Computed values

compound, system, functional, remark, result
bare (0001) face of ruthenium, "reaction Ru(EtCp)(dmpd) → C14H19Ru* + H* (by C-H scission; Ru(EtCp)(dmpd) = (2,4-dimethylpentadienyl)(ethylcyclopentadienyl)ruthenium) at a full inhibitor layer of butanal (bound by butanal → C4H7O* + ½ H2; 3.8 per nm²), in-plane cell area 1.57 nm²", r2SCAN+rVV10, -, reacting C-H distance at the transition state 1.84 Å; reacting H-Ru distance at the transition state 1.66 Å; reacting C-Ru distance at the transition state 2.45 Å
bare (110) face of tungsten, "reaction HfCp(NMe2)3 → C11H22HfN3* + H* (by C-H scission; HfCp(NMe2)3 = (cyclopentadienyl)tris(dimethylamido)hafnium) at a full inhibitor layer of methanethiol (bound by MeSH → CH3S* + ½ H2; 8.1 per nm²), less one molecule per cell,, in-plane cell area 1.48 nm²", r2SCAN+rVV10, an unconfirmed saddle; the reference layer relaxed to a lower form, reacting C-H distance at the transition state 1.97 Å; reacting H-W distance at the transition state 1.87 Å; reacting C-W distance at the transition state 3.64 Å